| Compound | System | Method | Remark | Vacuum-level shift ΔE_vac from the unmodified surface, with the slab-interior potential as reference [eV] |
|---|---|---|---|---|
| HF-treated TiO2 anatase (001) (bare before treatment, 1.6 HF/nm² adsorbed) | 1.28 nm² cell | HSE06//r2SCAN+rVV10 | a rebuilt layer, which a real surface needn't reach; the starting surface has a lower form | 0.90 |
| β-Si3N4(10-10) slab, initially clean, following replacement of nitrogen by bromine (1.5 N nm⁻², 3 Br for each) | 1.32 nm² cell | r2SCAN+rVV10 | a rebuilt layer, which a real surface needn't reach | -0.09 |
| tetragonal SrTiO3(001) with a TiO2 top layer, initially bare, after 2.5 HCl per nm² are adsorbed | 1.21 nm² cell | rev-vdW-DF2//r2SCAN+rVV10 | - | 1.19 |